Task: estimate the WC result for Ta$_{2}$W$_{3}$Mo$_{2}$ (No. 42).
Answer: electronic density of states near the Fermi level (within about 0.4 eV) 0.517 states/eV per atom

Task: estimate the DFT-PBEsol result for Al$_{\mathrm{Si}}$ (next to 2 Ge, 2 Ir and 4 Pt) in IrPtGeSi (No. 6) (12.5% Al doping).
Answer: electronic density of states near the Fermi level (within about 0.4 eV) 0.212 states/eV per atom

Task: estimate the revPBE+SOC result for Au$_{3}$AgCu$_{2}$Sn$_{2}$ (No. 6).
Answer: electronic density of states near the Fermi level (within about 0.4 eV) 0.296 states/eV per atom

Q: What does optB88-vdW give for an isolated sheet of tantalum disulphide (remark: doubtful)?
A: The electronic density of states near the Fermi level (within about 0.4 eV) is 0.624 states/eV per atom.

Task: estimate the vdW-DF-cx result for Ni substituting for Ru in Ru2P (Fm-3m) (1 in 16).
Answer: electronic density of states near the Fermi level (within about 0.4 eV) 1.061 states/eV per atom

Q: What does DFT-PBEsol give for neutral Na$_{\mathrm{As}}$ in sodium iron arsenide (No. 129) (periodic cell with 24 atoms) (remark: doubtful)?
A: The electronic density of states near the Fermi level (within about 0.4 eV) is 0.590 states/eV per atom, the spin polarization near the Fermi level is -13.02 %, the total magnetic moment per cell is 4.462 Bohr magnetons and the maximum local spin moment is 2.104 Bohr magnetons.

Task: estimate the rev-vdW-DF2 result for Pt$_{4}$Ni$_{4}$Ge$_{3}$Si$_{5}$ (No. 6).
Answer: electronic density of states near the Fermi level (within about 0.4 eV) 0.281 states/eV per atom

Task: estimate the AM05 result for S$_{\mathrm{P}}$ in BaIr$_{2}$P$_{2}$ (No. 139) (1 out of 10).
Answer: electronic density of states near the Fermi level (within about 0.4 eV) 0.461 states/eV per atom

Task: estimate the DFT-PBE result for neutral Ti$_{\mathrm{i}}$ in WTiC$_{2}$ (No. 187) (periodic cell with 32 atoms).
Answer: electronic density of states near the Fermi level (within about 0.4 eV) 0.375 states/eV per atom

Task: estimate the DFT-r2SCAN result for ordered Hf$_{0.5}$Zr$_{0.5}$Mo$_{2}$ (No. 216).
Answer: electronic density of states near the Fermi level (within about 0.4 eV) 0.529 states/eV per atom

Task: estimate the DFT-PBEsol result for Ge$_{\mathrm{Si}}$ (site 5 of 5) in Mo$_{2}$Pt$_{4}$NiSi$_{5}$ (No. 6) (1 out of 10).
Answer: electronic density of states near the Fermi level (within about 0.4 eV) 0.467 states/eV per atom

Q: What does DFT-PBEsol give for a neutral Rh vacancy (site 1 of 3) in RuRhAl2 (Pm) (24-atom cell) (remark: doubtful)?
A: The electronic density of states near the Fermi level (within about 0.4 eV) is 0.368 states/eV per atom.

Q: What does WC give for In substituting for Pd in kotulskite (PdTe) (P63/mmc) (1 in 16)?
A: The electronic density of states near the Fermi level (within about 0.4 eV) is 0.520 states/eV per atom.

Task: estimate the LAK result for Ru$_{2}$RhCoAl$_{4}$ (No. 123).
Answer: electronic density of states near the Fermi level (within about 0.4 eV) 0.358 states/eV per atom

Q: What does optB86b-vdW give for Li$_{\mathrm{Pt}}$ (site 2 of 3) in AgPt$_{3}$Au$_{2}$ (No. 5) (16.7% Li doping)?
A: The electronic density of states near the Fermi level (within about 0.4 eV) is 0.637 states/eV per atom.

Q: What does DFT-PBE give for NiRu$_{3}$ (No. 221)?
A: The electronic density of states near the Fermi level (within about 0.4 eV) is 1.323 states/eV per atom.